According to r²SCAN on HSE06 geometries, a defect pair of interstitial H and Zn-site Ag (Hᵢ–Ag_Zn) in B4 zinc oxide (charge +1, spin 1/2, about Cs symmetry, nucleus: Zn with 4 O at 1.94 to 2.01 Å, 3.03 Å from the atom with the most spin, mean of 2 alike) (remark: sensitive to the k-mesh; the isotropic part lacks core polarization) has an a_iso(⁶⁷Zn) of -7.83 MHz and an axial component (A∥ − A_iso)/2 of the ⁶⁷Zn hyperfine tensor of 1.27 MHz.